Computed values

Fe13Mn3 (110) (Amm2, orthorhombic)
functional: DFT-r2SCAN
γ_surf: 2.10 J/m2

Co2P (001) (P-6, hexagonal)
functional: DFT-r2SCAN
γ_surf: 2.01 J/m2

Ni4LuB (10-10) (P6/mmm, hexagonal), no spin
functional: RPBE
γ_surf: 1.81 J/m2

SnAlAgS4 (100) (P4322, tetragonal)
functional: DFT-r2SCAN
γ_surf: 0.52 J/m2

MgSeO3 (100) (C2/c, monoclinic)
functional: DFT-r2SCAN
γ_surf: 0.36 J/m2

Au3Pt2Ce (101) (Imm2, orthorhombic)
functional: DFT-r2SCAN
γ_surf: 1.20 J/m2

Ti3Mn2Rh (P-3m1), (11-21) surface
functional: DFT-r2SCAN
γ_surf: 2.24 J/m2

BiHg8 (211) (I4/mmm, tetragonal)
functional: DFT-r2SCAN
remark: perhaps lowered by a distortion
γ_surf: 0.15 J/m2

Cu2MnAs2O8 (11-1) (P-1, triclinic)
functional: r2SCAN+U
γ_surf: 0.52 J/m2

Mg16S15I (321) (I-43m, cubic)
functional: DFT-r2SCAN
remark: perhaps lowered by a distortion
γ_surf: 0.68 J/m2

Ir3Cr (211) (Pm-3m, cubic)
functional: DFT-r2SCAN
γ_surf: 3.07 J/m2

TiCa2O4 (110) (I4/mmm, tetragonal)
functional: DFT-r2SCAN
γ_surf: 0.94 J/m2